Calculated properties

When Ti5C4O (R-3m) is calculated with r2SCAN, the superconducting pairing gap is 4.6 meV, the relative width of the superconducting gap distribution is 32 %, the London magnetic penetration depth is 74 nm, the SC coherence length (ξ) is 7.8 nm, the phonon-enhanced Sommerfeld coefficient is 22 mJ/(K² mol of formula units) and the D(EF) including both spins is 0.45 per eV per atom.